{"formula": "extra Ru atom adsorbed on the terminating Ru/Si layer of CsCl-type RuSi(110)", "case": "ideal cut", "xc": "RPBE + transition-state theory with r2SCAN vibrations", "remark": "the same calculation in r2SCAN missed its lab check on pure metals' adatoms; its lowest form is Ru on Si's site plus Si adatom; uses lower magnetic states in which it wasn't relaxed", "log10 of the defect's own diffusion coefficient in cm²/s at 300 °C (along [001])": -10.8, "log10 of the surface mass-transport diffusivity δD in cm³/s at 100 °C (along [001], stoichiometric crystal)": -58.5, "log10 of the surface mass-transport diffusivity δD in cm³/s at 300 °C (along [001], stoichiometric crystal)": -41.3, "log10 of the surface mass-transport diffusivity δD in cm³/s at 400 °C (along [001], stoichiometric crystal)": -36.6}
{"formula": "scandium trialuminide (Al₃Sc)", "sg": "Pm3̄m", "case": "scandium vacancy", "xc": "PBEsol + transition-state theory with r2SCAN vibrations", "remark": "the same calculation in r2SCAN missed its lab check on diffusion in compounds; a lower path may exist", "log10 of the defect's own diffusion coefficient in cm²/s at 300 °C": -29.7}
{"formula": "Ni adatom on Ni/Si-terminated fluorite NiSi2(331)", "case": "ideal cut, lowest-energy termination", "xc": "PBEsol + transition-state theory with r2SCAN vibrations", "remark": "the same calculation in r2SCAN missed its lab check on pure metals' adatoms; a lower path may exist; this ideal face wouldn't be stable in equilibrium", "log10 of the defect's own diffusion coefficient in cm²/s at 300 °C (along [-110])": -16.8}
{"formula": "TaSi2", "sg": "P6222", "case": "Si vacancy", "xc": "r2SCAN + transition-state theory with r2SCAN vibrations", "remark": "this method missed its lab check on diffusion in compounds", "log10 of the defect's own diffusion coefficient in cm²/s at 300 °C (in the basal plane)": -6.9}
{"formula": "titanium vacancy on the (001)-oriented surface of C49-structured TiSi₂ terminated by both Si and Ti atoms", "case": "ideal cut", "xc": "RPBE + transition-state theory with r2SCAN vibrations", "remark": "the same calculation in r2SCAN missed its lab check on pure metals' adatoms; a lower path may exist; a lower form of the defect may exist; uses lower magnetic states in which it wasn't relaxed; this ideal face wouldn't be stable in equilibrium", "log10 of the defect's own diffusion coefficient in cm²/s at 300 °C (along [100])": -20.4}
{"formula": "Cu₃Al", "sg": "Pmmn", "case": "copper vacancy, with the a axis shorter than b", "xc": "PBEsol + transition-state theory with r2SCAN vibrations", "remark": "the same calculation in r2SCAN missed its lab check on diffusion in compounds", "log10 of the defect's own diffusion coefficient in cm²/s at 300 °C (along b)": -8.8}
{"formula": "the Mo vacancy on Mo/Si-terminated A15 Mo3Si(211)", "case": "ideal cut, lowest-energy termination", "xc": "PBEsol + transition-state theory with r2SCAN vibrations", "remark": "the same calculation in r2SCAN missed its lab check on pure metals' adatoms; this ideal face wouldn't be stable in equilibrium", "log10 of the defect's own diffusion coefficient in cm²/s at 300 °C (across [01-1])": -19.0, "log10 of the surface mass-transport diffusivity δD in cm³/s at 100 °C (across [01-1], stoichiometric crystal)": -44.1, "log10 of the surface mass-transport diffusivity δD in cm³/s at 300 °C (across [01-1], stoichiometric crystal)": -31.8, "log10 of the surface mass-transport diffusivity δD in cm³/s at 400 °C (across [01-1], stoichiometric crystal)": -28.4}
{"formula": "dihafnium silicide (Hf₂Si)", "sg": "I4/mcm", "case": "silicon vacancy", "xc": "PBEsol + transition-state theory with r2SCAN vibrations", "remark": "the same calculation in r2SCAN missed its lab check on diffusion in compounds; a lower path may exist", "log10 of the defect's own diffusion coefficient in cm²/s at 300 °C (in the basal plane)": -55.0}